DFT results

- GaN, complex of O substituting for N and a Ga-site vacancy, charge 0, spin 1, about Cs symmetry: HSE06 (remark: the ground state is unsure) total spin population on the Ga atoms -0.03 electrons, total spin population on the N atoms 2.02 electrons, total spin population on the O atoms 0.00 electrons
- InGaZnO4 (P2/m), Si on Ga's site next to a vacancy of In, Ga and Zn ordered in rows, charge -1, spin 1/2, on the In site with 6 O at a mean 2.19 Å, about C1 symmetry: r²SCAN on HSE06 geometries total spin population on the Ga atoms 0.00 electrons, total spin population on the In atoms -0.01 electrons, total spin population on the O atoms 0.99 electrons, total spin population on the Si atoms 0.00 electrons, total spin population on the Zn atoms 0.03 electrons